Simulation summary

With rev-vdW-DF2, we obtain for Pb4SSe3 in Pm (at 2 GPa) a crystallographic density D_x of 8.244 g/cm^3, a mean nearest-neighbour distance of 3.001 Å and a ⟨d_NN⟩ (Pb site, 3-fold coordination) of 3.012 Å.
With r²SCAN, we obtain for C15 CaPd2 in Fd-3m a crystallographic density D_x of 7.416 g/cm^3, a mean nearest-neighbour distance of 2.872 Å, a cell parameter a of 7.680 Å and a ⟨d_NN⟩ (Pd site, 6-fold coordination) of 2.715 Å. As measured, it has a = 7.652 Å (C15).
With r²SCAN, we obtain for Li3Ge2 in P4/mbm a crystallographic density D_x of 3.317 g/cm^3, a mean nearest-neighbour distance of 2.604 Å, a cell parameter a of 7.245 Å and an average Li-site bond length (first coordination sphere) of 2.729 Å.
With PBE+D3(BJ), we obtain for HgBiO2 in C2/m a crystallographic density D_x of 9.460 g/cm^3, a mean nearest-neighbour distance of 2.219 Å, a cell parameter a of 13.24 Å, a length of lattice vector b of 3.608 Å, a c-axis lattice parameter of 6.585 Å and a β angle of the conventional unit cell of 99.81 deg.
With r2SCAN+rVV10, we obtain for GaP2N3 in Cmcm a crystallographic density D_x of 4.354 g/cm^3, a mean nearest-neighbour distance of 1.729 Å, a cell parameter a of 3.363 Å, a length of lattice vector b of 14.68 Å, a c-axis lattice parameter of 5.370 Å and a ⟨d_NN⟩ (P site, 3-fold coordination) of 1.744 Å.
Calculations on B2 MnPd (under biaxial strain of +1.5% in the (001) plane) with GGA-PBEsol yield a crystallographic density D_x of 9.527 g/cm^3, a mean nearest-neighbour distance of 2.635 Å, a shortest Mn–X distance (X in the first shell) of 2.635 Å, a longest Mn–X distance (X = first-shell neighbor) of 2.635 Å and an ε_zz (z normal to the (001) plane) of -3.777 %.
Calculations on ZnHgSeTe in R3m with GGA-PBEsol yield a crystallographic density D_x of 6.920 g/cm^3, a mean nearest-neighbour distance of 2.593 Å, a cell parameter a of 4.291 Å, a c-axis lattice parameter of 21.34 Å and a ⟨d_NN⟩ (Zn site, 4-fold coordination) of 2.576 Å.
With GGA-PBEsol, we obtain for PtAuGe2 in Pnnm a crystallographic density D_x of 12.46 g/cm^3, a mean nearest-neighbour distance of 2.594 Å, a cell parameter a of 5.558 Å, a length of lattice vector b of 6.672 Å, a c-axis lattice parameter of 3.862 Å and a ⟨d_NN⟩ (Au site, 8-fold coordination) of 2.671 Å.
Calculations on Sc3Al2BN6 in P3m1 with GGA-PBE yield a crystallographic density D_x of 3.289 g/cm^3, a mean nearest-neighbour distance of 1.880 Å, a cell parameter a of 3.263 Å, a c-axis lattice parameter of 15.54 Å and a ⟨d_NN⟩ (Sc site, 4-fold coordination) of 2.053 Å.
With GGA-PBEsol, we obtain for LuGaAl2O6 in Cm a crystallographic density D_x of 5.849 g/cm^3, a mean nearest-neighbour distance of 1.832 Å, a cell parameter a of 12.49 Å, a length of lattice vector b of 3.125 Å, a c-axis lattice parameter of 5.877 Å and a β angle of the conventional unit cell of 102.3 deg.
Calculations on Mn6AlSi in Pm-3 with GGA-PBE yield a crystallographic density D_x of 7.117 g/cm^3, a mean nearest-neighbour distance of 2.271 Å, a cell parameter a of 4.477 Å and a ⟨d_NN⟩ (Mn site, 14-fold coordination) of 2.602 Å.
Calculations on WC in F-43m with LDA yield a crystallographic density D_x of 12.97 g/cm^3, a mean nearest-neighbour distance of 2.012 Å, a cell parameter a of 4.647 Å and a ⟨d_NN⟩ (W site, 4-fold coordination) of 2.012 Å. Measurements on WC (P-6m2) find a density of 15630 kg/m³ (298 K).
Calculations on Tl2LiInCl6 in P4/mmm with GGA-PBEsol yield a crystallographic density D_x of 4.815 g/cm^3, a mean nearest-neighbour distance of 2.625 Å, a cell parameter a of 5.035 Å, a c-axis lattice parameter of 10.11 Å and a ⟨d_NN⟩ (Tl site, 4-fold coordination) of 3.188 Å.
With r²SCAN, we obtain for CuSbSe2 in R3m a crystallographic density D_x of 5.527 g/cm^3, a mean nearest-neighbour distance of 2.494 Å, a cell parameter a of 4.038 Å, a c-axis lattice parameter of 21.90 Å and an average Se-site bond length (first coordination sphere) of 2.387 Å.
Calculations on FeCo2CSn in P4/mmm with GGA-PBE yield a crystallographic density D_x of 8.848 g/cm^3, a mean nearest-neighbour distance of 2.082 Å, a cell parameter a of 3.839 Å, a c-axis lattice parameter of 3.876 Å and a ⟨d_NN⟩ (Co site, 2-fold coordination) of 1.920 Å.
With GGA-PBEsol, we obtain for LiPSe2 in Cc a crystallographic density D_x of 4.042 g/cm^3, a mean nearest-neighbour distance of 2.377 Å, a cell parameter a of 12.00 Å, a length of lattice vector b of 5.401 Å, a c-axis lattice parameter of 5.399 Å and a β angle of the conventional unit cell of 113.1 deg.
Calculations on SnSi5C6 in Cm with GGA-PBEsol yield a crystallographic density D_x of 4.093 g/cm^3, a mean nearest-neighbour distance of 1.897 Å, a cell parameter a of 16.45 Å, a length of lattice vector b of 3.159 Å, a c-axis lattice parameter of 5.482 Å and a β angle of the conventional unit cell of 109.5 deg.
Calculations on LaVMo2 in P2/m with GGA-PBEsol yield a crystallographic density D_x of 8.319 g/cm^3, a mean nearest-neighbour distance of 2.598 Å, a cell parameter a of 2.990 Å, a length of lattice vector b of 3.832 Å, a c-axis lattice parameter of 6.736 Å and a β angle of the conventional unit cell of 99.17 deg.
Calculations on In2TeS in P2/m with GGA-PBE yield a crystallographic density D_x of 5.383 g/cm^3 and a mean nearest-neighbour distance of 2.660 Å.
With GGA-PBE, we obtain for AlScO3 in Pm-3m a crystallographic density D_x of 4.112 g/cm^3, a mean nearest-neighbour distance of 1.974 Å, a cell parameter a of 3.645 Å and a ⟨d_NN⟩ (Sc site, 12-fold coordination) of 2.578 Å. As measured, AlScO3 (perovskite, Pnma) has a density of 4.28 g/cm³.
Calculations on BSb in P6_3/mmc with rev-vdW-DF2 yield a crystallographic density D_x of 4.703 g/cm^3, a mean nearest-neighbour distance of 2.152 Å, a cell parameter a of 3.728 Å and a ⟨d_NN⟩ (Sb site, 3-fold coordination) of 2.152 Å.
With LDA, we obtain for Pb2ZrTiO6 in R3m a crystallographic density D_x of 8.304 g/cm^3, a cell parameter a of 5.662 Å and a c-axis lattice parameter of 14.03 Å.
Calculations on Ag2Cu2In3Sn in Pmm2 with GGA-PBE yield a crystallographic density D_x of 8.255 g/cm^3, a mean nearest-neighbour distance of 2.736 Å, a cell parameter a of 3.591 Å, a length of lattice vector b of 4.332 Å, a c-axis lattice parameter of 10.42 Å and a ⟨d_NN⟩ (Ag site, 9-fold coordination) of 2.963 Å.
With PBE+D3(BJ), we obtain for WV2ReS8 in P-6m2 a crystallographic density D_x of 6.051 g/cm^3, a mean nearest-neighbour distance of 2.370 Å, a cell parameter a of 3.150 Å, a c-axis lattice parameter of 23.27 Å and a ⟨d_NN⟩ (V site, 6-fold coordination) of 2.343 Å.